Mo1 N2 Zn1 (P6_3mc, No. 186), (10-13) surface / r2SCAN+rVV10 / surface energy: 2.5 J/m2
1T-titanium(IV) telluride (P-3m1, No. 164), (0001) surface / r2SCAN+D4 / surface energy: 0.1 J/m2
Cu2 Hg1 Se1 Sn1 Te3 (Cm, No. 8) / r2SCAN / shear modulus of elasticity: 21 GPa / Young's modulus: 55 GPa
YMoC2 (Pnma), (001) surface / r2SCAN / vacuum work function: 4.4 eV
As1 Ga1 Pd5 (P4/mmm, No. 123), (100) surface / r2SCAN (remark: on (100), with the saddle 0.33 eV below the gas) / r2SCAN H2S(g) dissociative chemisorption barrier: 0.00 eV
Bi3 Cu1 Zr5 (P6_3/mcm, No. 193), hydrogen in an interstitial position / r2SCAN+rVV10 / binding energy E_b of one inserted H atom: 0.32 eV / lattice volume expansion due to a single hydrogen interstitial: 2.5 Å^3 / net spin moment change of the simulation cell after inserting one hydrogen atom: 0.00 μB
Nb1 P1 Sc1 (Pnma, No. 62) / r2SCAN / ΔH_f: -1.2 eV per atom
Cu1 Ga3 Pr2 (P3m1, No. 156) / r2SCAN / mean formation energy of a set of vacancies: 1.75 eV
ordered MgSn0.5Ge0.5N2 (Pmn2_1, No. 31), neutral nitrogen monovacancy / r2SCAN+rVV10 / change in net magnetic moment per vacancy: 1 μB
Al7 O48 V1 W12 (P1, No. 1) / r2SCAN / largest site-resolved magnetic moment: 1.45 μB / volume magnetization μ_0M: 0.00 T / energy of the lowest non-ferromagnetic order relative to the ferromagnetic state: -2 meV per magnetic atom
Ca1 Fe1 Na1 O6 Re1 (P2_1, No. 4), neutral oxygen monovacancy / r2SCAN / change in net magnetic moment per vacancy: -2 μB
TiIr7 (Fm-3m), (111) surface / r2SCAN / surface energy: 2.5 J/m2